Computed values

## CuCo₃O₄ in C2/m
r2SCAN+U results
maximum local moment m_max: 2.55 μB
energy of the lowest non-ferromagnetic order relative to the ferromagnetic state: -32 meV per magnetic atom

## Ni₃Co₆S₈ in R3m
r2SCAN+rVV10 results
maximum local moment m_max: 1.01 μB
saturation magnetic polarisation Js: 0.02 T
absolute spin polarisation at the Fermi level: 12 %

## FeO(OH) (iron oxyhydroxide) in R3m
r2SCAN+U results
maximum local moment m_max: 3.97 μB
saturation magnetic polarisation Js: 0.00 T
energy of the lowest non-ferromagnetic order relative to the ferromagnetic state: -38 meV per magnetic atom
experiment: FeO(OH) (α (goethite), Pnma): ordered moment 4 μB (for Fe); FeO(OH) (goethite, Pnma): saturation magnetisation 0.0025 T (weak parasitic ferromagnetism, approximate)

## Sr₂CoPdO₄ in I4/mmm
HSE06 results
maximum local moment m_max: 2.49 μB
saturation magnetic polarisation Js: 0.00 T
energy of the lowest non-ferromagnetic order relative to the ferromagnetic state: -20 meV per magnetic atom

## YMn₂Al₂ in I4/mmm
r2SCAN results
maximum local moment m_max: 3.74 μB
saturation magnetic polarisation Js: 0.00 T
absolute spin polarisation at the Fermi level: 0.00 %
energy of the lowest non-ferromagnetic order relative to the ferromagnetic state: -150 meV per magnetic atom

## ZnAlMoS₄ in Imm2
r2SCAN results
maximum local moment m_max: 1.39 μB
saturation magnetic polarisation Js: 0.00 T
energy of the lowest non-ferromagnetic order relative to the ferromagnetic state: -233 meV per magnetic atom

## YFeGeH in P4/nmm
r2SCAN results
maximum local moment m_max: 2.70 μB
saturation magnetic polarisation Js: 0.00 T
absolute spin polarisation at the Fermi level: 0.00 %
energy of the lowest non-ferromagnetic order relative to the ferromagnetic state: -23 meV per magnetic atom

## TiTa₂FeCoGeC₃ in P4mm
PBEsol results
maximum local moment m_max: 1.13 μB
saturation magnetic polarisation Js: 0.00 T
absolute spin polarisation at the Fermi level: 0.00 %
energy of the lowest non-ferromagnetic order relative to the ferromagnetic state: -10 meV per magnetic atom